First-principles data

Crystal, Space group, System, Theory, Calculated VBM–CBM gap [eV]
LaYO₂, "R3̄m, #166", at 1.5 GPa, mBJ, 0.0